Computed values

Formula	Space group	Functional	Result
orthorhombic ZrFeP	Pnma, #62	DFT-PBEsol	density 7.27 g/cm³; energy above competing phases -138 meV/atom; states at Fermi level 0.77 per eV per atom
orthorhombic CaTi2O5	Pmmn, #59	DFT-r2SCAN	density 3.50 g/cm³; energy above competing phases 24 meV/atom; cohesive energy 6.58 eV/atom
triclinic LiTi5Te10	P-1, #2	r²SCAN+rVV10	density 5.91 g/cm³; energy above competing phases 1 meV/atom; cohesive energy 4.07 eV/atom; states at Fermi level 0.51 per eV per atom
tetragonal Cu2InAlTe4	I-4, #82	DFT-r2SCAN	density 5.61 g/cm³; energy above competing phases 2 meV/atom; cohesive energy 3.25 eV/atom
tetragonal Li4HfS4	I-42m, #121	DFT-r2SCAN	density 2.82 g/cm³; energy above competing phases 137 meV/atom; cohesive energy 4.25 eV/atom
ScMgCo4B4	P4/mmm	DFT-r2SCAN	density 5.87 g/cm³; energy above competing phases 21 meV/atom; cohesive energy 5.30 eV/atom; states at Fermi level 0.45 per eV per atom
orthorhombic Lu2MnCo2	Immm, #71	DFT-r2SCAN	density 9.94 g/cm³; energy above competing phases 39 meV/atom; cohesive energy 4.43 eV/atom; states at Fermi level 0.59 per eV per atom
monoclinic GeSi2Se6	C2/c, #15	r²SCAN+rVV10	density 4.28 g/cm³; energy above competing phases 54 meV/atom; cohesive energy 3.70 eV/atom